Computed values

monoclinic SbS2 (C2/m, no. 12), -1.5% biaxial strain in the (001) plane by rev-vdW-DF2 -> hole effective mass (harmonic mean over directions) 0.316 m₀, E_strain 3.325 meV atom⁻¹, avg. in-plane stress (+ = tension) -1.487 GPa
rhombohedral magnesium carbodiimide (MgCN2) (R-3m, no. 166), -2% uniaxial strain along [0001] by TM -> mean atomic volume 10.7 A^3/atom
tetragonal U2Pt2In (P4/mbm, no. 127) by DFT (LDA) (remark: not the ground state) -> net magnetic moment μ 0.59 μB per atom
rhombohedral Ba3Te2O9 (R-3m, no. 166) by DFT-HSE06 -> calculated minimum direct energy gap 1.591 eV, shear modulus (VRH average) 56.51 GPa, polycrystalline Young's modulus (Hill) 142.3 GPa, second-order elastic constant C11 206.6 GPa, second-order elastic constant C12 62.60 GPa, second-order elastic constant C13 52.88 GPa
tetragonal CrCu4 (I4/m, no. 87), on the lattice of CrIr4 by DFT-PBEsol -> density of electronic states g(E) within roughly 0.2 eV on either side of the Fermi level 0.541 states/eV per atom, spin polarization near the Fermi level 24.97 %, maximum local spin moment 3.261 μB
rhombohedral PdGaSn (R3m, no. 160) by MS-PBEl (remark: doubtful: it includes the strain energy of another functional's geometry) -> ΔEf -0.27 eV per atom
HfZr3Si8 (P-1) by DFT-HSE06 -> calculated bandgap energy 0.00 eV
monoclinic HfZrVTe6 (Cm, no. 8), spins alternating (010) planes by HSEsol -> net magnetic moment μ 0.00 μB per atom